Simulation summary

crystal, case, theory, remark, initial-state ΔBE(O 1s) vs. the O mean in the defect-free film [eV], change in the atom's initial-state O 1s binding energy on introducing the defect [eV]
amorphous InGaZnO4 of low density (4.75 g/cm³), "O atom (bonded to 1 In, 1 Ga and 1 Zn; 2.16 Å from the defect) at an O vacancy holding one H (charge +1; as H on metal; the missing O was bonded to 2 In and 1 Ga; nearest metals Ga at 1.7 Å, In at 2.1 Å, Zn at 3.3 Å, In at 3.4 Å and In at 3.6 Å)", r²SCAN, "not checked against measurements; a learned potential made the glass; includes a lasting rearrangement of the glass; without the cell's charged background, about 0.2 eV higher per unit of positive charge; with the core hole its sign may differ", -0.04, -0.11